{"compound": "barium hydride nitride (Ba2NH)", "space_group": "#166", "system": "N vacancy (VN), growth conditions most conducive to defect formation", "method": "r²SCAN with HSE06 band edges", "remark": "further charges may be stable", "charge-state +1 formation energy (E_F at the VB maximum) [eV]": -1.22}
{"compound": "La2SrO4", "space_group": "#227", "system": "Cr at the La position (CrLa), growth conditions most conducive to defect formation", "method": "r²SCAN with HSE06 band edges", "charge-state +1 formation energy (E_F at the VB maximum) [eV]": -0.08}
{"compound": "SiSe2", "space_group": "P21/c", "system": "Mn on Si's site, site 4e at 0.34 0.15 0.72, in the growth that favours it most", "method": "r²SCAN+rVV10 with HSE06 band edges", "charge-state +1 formation energy (E_F at the VB maximum) [eV]": 0.84, "charge-state 0 formation energy (E_F at the VB maximum) [eV]": 1.14}
{"compound": "tetragonal scheelite bismuth vanadium tetraoxide", "system": "O interstitial (O(i)), growth conditions most conducive to defect formation", "method": "r²SCAN with HSE06 band edges", "remark": "further charges may be stable", "charge-state +2 formation energy (E_F at the VB maximum) [eV]": 0.96, "charge-state -1 formation energy (E_F at the VB maximum) [eV]": 4.69}
{"compound": "AgBaP3O9", "space_group": "#19", "system": "Ba-on-Ag antisite defect (BaAg), growth conditions most conducive to defect formation", "method": "r²SCAN with HSE06 band edges", "charge-state +1 formation energy (E_F at the VB maximum) [eV]": -0.56, "charge-state -1 formation energy (E_F at the VB maximum) [eV]": 6.27}
{"compound": "DyOF", "space_group": "R-3m", "system": "O on F's site, in the growth that favours it most", "method": "r²SCAN with HSE06 band edges", "charge-state 0 formation energy (E_F at the VB maximum) [eV]": 1.54}
{"compound": "α-cristobalite germanium(IV) oxide", "system": "As at the Ge position (AsGe), growth conditions most conducive to defect formation", "method": "r²SCAN with HSE06 band edges", "charge-state 0 formation energy (E_F at the VB maximum) [eV]": 1.71}
{"compound": "V3AlO9", "space_group": "#15", "system": "Mn at the vanadium position (Mn(V)), 4e (0, 0.49, 0.25), under optimal growth conditions for forming this defect", "method": "r²SCAN with HSE06 band edges", "remark": "further charges may be stable", "charge-state +2 formation energy (E_F at the VB maximum) [eV]": -0.06, "charge-state +1 formation energy (E_F at the VB maximum) [eV]": 0.54, "charge-state 0 formation energy (E_F at the VB maximum) [eV]": 1.88, "charge-state -1 formation energy (E_F at the VB maximum) [eV]": 4.79}
{"compound": "tetragonal strontium hafnium oxide", "space_group": "#140", "system": "Ni at the Hf position (NiHf), growth conditions most conducive to defect formation", "method": "r²SCAN with HSE06 band edges", "remark": "further charges may be stable; The perfect crystal gains by a distortion that a defect or a carrier set off in another calculation, so it is probably unstable at 0 K, and these numbers are for the undistorted form", "charge-state +3 formation energy (E_F at the VB maximum) [eV]": -1.16, "charge-state +2 formation energy (E_F at the VB maximum) [eV]": -0.48, "charge-state +1 formation energy (E_F at the VB maximum) [eV]": 0.40, "charge-state 0 formation energy (E_F at the VB maximum) [eV]": 1.23, "charge-state -1 formation energy (E_F at the VB maximum) [eV]": 3.26, "charge-state -2 formation energy (E_F at the VB maximum) [eV]": 5.43}
{"compound": "Pb3Li14Rb2O14", "space_group": "#71", "system": "Pb-on-Li antisite defect (PbLi), Wyckoff 16o, x = 0.23, y = 0.34, z = 0.13, most favourable growth conditions for forming this defect", "method": "r²SCAN with HSE06 band edges", "remark": "further charges may be stable", "charge-state +1 formation energy (E_F at the VB maximum) [eV]": -0.01}
{"compound": "HfAs2O7", "space_group": "P21/c", "system": "As on Hf's site, in the growth that favours it most", "method": "r²SCAN with HSE06 band edges", "charge-state +1 formation energy (E_F at the VB maximum) [eV]": -1.79, "charge-state 0 formation energy (E_F at the VB maximum) [eV]": 1.69, "charge-state -1 formation energy (E_F at the VB maximum) [eV]": 4.88}
{"compound": "Ag6W3O20Te4", "space_group": "#15", "system": "W vacancy (VW), at (0.16, 0.31, 0.34), Wyckoff 8f, μ_i from equilibrium with the crystal's decomposition phases", "method": "r²SCAN with HSE06 band edges", "charge-state -2 formation energy (E_F at the VB maximum) [eV]": 6.95, "charge-state -6 formation energy (E_F at the VB maximum) [eV]": 14.19}
{"compound": "CaAg2O4", "space_group": "I41/a", "system": "interstitial Ca, in equilibrium with the phases into which the crystal would decompose", "method": "r²SCAN with HSE06 band edges", "remark": "further charges may be stable", "charge-state +2 formation energy (E_F at the VB maximum) [eV]": 1.09}
{"compound": "alpha-gallium sesquioxide", "space_group": "#167", "system": "Cl at the O position (ClO), growth conditions most conducive to defect formation", "method": "r²SCAN with HSE06 band edges", "remark": "further charges may be stable", "charge-state +1 formation energy (E_F at the VB maximum) [eV]": -0.71}
{"compound": "magnesium orthotellurate (Mg3TeO6)", "space_group": "#146", "system": "O interstitial (O(i)), growth conditions most conducive to defect formation", "method": "r²SCAN with HSE06 band edges", "charge-state +2 formation energy (E_F at the VB maximum) [eV]": 1.27}
{"compound": "MgCu2SiS4", "space_group": "#121", "system": "Mn at the Mg position (MnMg), growth conditions most conducive to defect formation", "method": "r²SCAN with HSE06 band edges", "charge-state 0 formation energy (E_F at the VB maximum) [eV]": -0.01}